ZnIn$_{4}$P$_{4}$S(11$\bar{2}$0) surface (R3m), film thickness 4.1 Å by r²SCAN => VBM depth below vacuum 5.63 eV